Simulation summary

1. Hf₂PtNiSi₂ (R3m, no. 160): WC conduction-band effective mass 1.15 m0
2. CdHg₃Mg₄S₂Se₆ (Cm, no. 8), -1% uniaxial strain along [010]: DFT (PBEsol) (remark: doubtful: the gap is so narrow that the bands may be inverted) conduction-band effective mass 0.06 m0
3. BiAlO₃ (R3m, no. 160): HSE06 hybrid DFT conduction-band effective mass 0.32 m0
4. Cs2TlCl5 (I4mm), +1.5% uniaxial strain along [110], other dimensions held: LAK conduction-band effective mass 0.66 m0
5. SbNS2Cl6 (Immm): r2SCAN+D3(BJ) conduction-band effective mass 0.59 m0
6. SnPb5S3Te3 (Cm): DFT (PBEsol) (remark: doubtful: the gap is so narrow that the bands may be inverted) conduction-band effective mass 0.35 m0
7. Hf₂GeSiO₈ (P4̄m2, no. 115), +0.5% biaxial strain in the (001) plane: DFT-LDA conduction-band effective mass 0.61 m0
8. BaMg₂Si₂O₇ (C2/c, no. 15), +2% uniaxial strain along [100], other dimensions held: HSE06 hybrid DFT conduction-band effective mass 0.42 m0